First-principles data

With r2SCAN, we obtain for B4 Hf1 Nb1 (P6/mmm, no. 191) a width of the hyperbolic frequency range of 0.00 eV and an average interband ε₂ between 800 and 2500 nm of 26.
Calculations on Al5 Ga2 (C2/c, no. 15) with r2SCAN yield a width of the hyperbolic frequency range of 0.00 eV and an average interband ε₂ between 800 and 2500 nm of 82.
Calculations on As3 Ca6 O2 (I4/mmm, no. 139) with r2SCAN yield a width of the hyperbolic frequency range of 0.00 eV and an average interband ε₂ between 800 and 2500 nm of 5.4.
With r2SCAN, we obtain for Al4 Pd1 Rh1 Sc2 (Amm2, no. 38) a width of the hyperbolic frequency range of 0.00 eV and an average interband ε₂ between 800 and 2500 nm of 31.
Calculations on LaRh2Al5 (Immm) with r2SCAN yield a width of the hyperbolic frequency range of 0.00 eV and an average interband ε₂ between 800 and 2500 nm of 35.
With r2SCAN, we obtain for Ag4 In2 La3 (C2/m, no. 12) a width of the hyperbolic frequency range of 0.00 eV and an average interband ε₂ between 800 and 2500 nm of 39.
Calculations on Pd1 Te2 (Cmce, no. 64) with r2SCAN+rVV10 yield a width of the hyperbolic frequency range of 0.00 eV and an average interband ε₂ between 800 and 2500 nm of 43.
With r2SCAN, we obtain for Mo3 Nb1 W2 (Imma, no. 74) a width of the hyperbolic frequency range of 0.00 eV and an average interband ε₂ between 800 and 2500 nm of 29.